{"compound": "N occupying the oxygen site in a-InGaZnO₄", "system": "O site, original bond lengths Zn–O 1.97 Å, Ga–O 2.01 Å, In–O 2.11 and 2.54 Å", "method": "HSE06", "remark": "a learned potential made the glass; not checked against measurements, and a related check on crystals missed; the RPA puts such levels lower in energy; one site in one model", "(+/−) thermodynamic transition level below the conduction band edge [eV]": 0.85}